a shorted capacitor of wurtzite GaN (0001) between O-ended RuO2(101) electrodes, 8 cation planes thick, rutile RuO2 strained to fit the film, single domain, planes counted from the interface that the polarization points away from by r²SCAN+rVV10 (remark: not checked against measurements; the electrode is strained by up to 5.2%; an electrode reconstructed; an interface reacted) → local density of states at the Fermi energy in cation plane 7 0.011 per eV per cation, local density of states at the Fermi energy in cation plane 8 0.076 per eV per cation
Zn segregated at the Σ5 (210)[001] symmetric tilt grain boundary in bcc Mo, Γ = 1/0.89 atoms/nm² by r²SCAN (remark: this method missed its lab check) → ΔE_seg for the most stable segregation site, bulk Mo substitutional reference (negative = attractive) -0.63 eV
Rb + Sn system (two neutral atoms in free space), state: lowest found, ratio: interaction energy / unscreened nuclear repulsion energy by scalar-relativistic r²SCAN (remark: not checked against measurements) → screening function at r = 0.7 Å 0.0247, screening function at r = 0.8 Å 0.0171, screening function at r = 0.9 Å 0.0119, screening function at r = 1 Å 0.00851, screening function at r = 1.1 Å 0.00623, screening function at r = 1.2 Å 0.00464
CuAl(201) surface (C2/m, #12), outer planes as cut: AlCu/Al/Cu2/Cu at depths of 0.0/0.1/0.7/0.8 Å, axes: 12.1 × 4.1 × 6.9 Å by r²SCAN+rVV10//rev-vdW-DF2 (remark: not checked against measurements) → surface energy σ (at mid-range chemical potentials) 1.67 J/m^2